Calculated properties

Cd3PbS4 (Pm-3m)
functional: PBEsol
atomic volume: 21.0 Å³/atom

AgCaLaTeO6 (No. 216)
functional: PBEsol
atomic volume: 13.8 Å³/atom